DFT results

DFT-HSE06 run on antimonselite (diantimony triselenide), Ta_Sb center, Wyckoff position 4c, coordinated by 5 Se at an average distance of 2.84 Å (remark: this charge state isn't settled) finished: d_min(Ta–Se), q = +2 = 2.33 Å, off-centre displacement of the Ta atom at charge +2 = 0.64 Å, d_min(Ta–Se), q = +1 = 2.55 Å, off-centre displacement of the Ta atom at charge +1 = 0.29 Å, d_min(Ta–Se), q = -2 = 2.34 Å, off-centre displacement of the Ta atom at charge -2 = 0.70 Å